DFT-PBEsol gives HgGa2Te2Se2 [P1, #1] a CBM effective mass of 0.09 m_e.

r²SCAN+rVV10 gives the barium strontium calcium oxide BaSr2Ca3O6 [C2, #5] a CBM effective mass of 0.47 m_e.

DFT-PBEsol predicts that alpha-quartz silicon dioxide (+3% shear deformation between [0001] and [11-20]) (remark: doubtful: the differences between the cells may be largely numerical noise or rounding) has a CBM effective mass of 0.50 m_e. Measurements on SiO2 (amorphous) find an electron mass of 0.5 m_e (film, tunnelling effective mass, thermally grown thin oxide, Fowler-Nordheim tunnelling).

r²SCAN+D3(BJ) gives oxygen [C2/m, #12] (remark: doubtful) a CBM effective mass of 1.46 m_e.

DFT-PBEsol predicts that BaLuTe2Br [P4/mmm, #123] has a CBM effective mass of 0.21 m_e.

DFT-r2SCAN gives the sodium aluminum sulfide NaAlS2 [P-3m1, #164] a CBM effective mass of 0.48 m_e.

DFT-r2SCAN predicts that the scandium gallium nitride Sc5GaN6 [C2/m, #12] (under biaxial strain of +1% in the (001) plane) (remark: doubtful) has a CBM effective mass of 0.33 m_e.

PBEsol+D3(BJ) gives wurtz-stannite AgCd2GaS4 a CBM effective mass of 0.13 m_e.

DFT-PBEsol gives Rb3SbSeTe3 [R3m, #160] a CBM effective mass of 0.50 m_e.

DFT-PBEsol gives the magnesium zinc oxide MgZn3O4 [Pmc21, #26] (+4.5% shear deformation between [010] and [001]) a CBM effective mass of 0.21 m_e.

r²SCAN+D3(BJ) gives In3GaSe4 [P3m1] a CBM effective mass of 0.12 m_e.

DFT-r2SCAN gives the calcium magnesium arsenide CaMg5As4 [P-3m1, #164] (ε_biax = +2% in the (0001) plane, all other strains zero) a CBM effective mass of 0.38 m_e.

r²SCAN+D3(BJ) gives the aluminum gallium telluride AlGaTe2 [Cm, #8] (under biaxial strain of +3% in the (001) plane) (remark: doubtful) a CBM effective mass of 0.29 m_e.

DFT-PBEsol predicts that Ga2Si2O7 [C2/m] has a CBM effective mass of 0.38 m_e.

DFT-PBEsol predicts that the strontium bismuth niobium oxide Sr2BiNbO6 [C2/m, #12] has a CBM effective mass of 0.47 m_e.

rVV10 gives C6N6O3 [P21] a CBM effective mass of 2.50 m_e.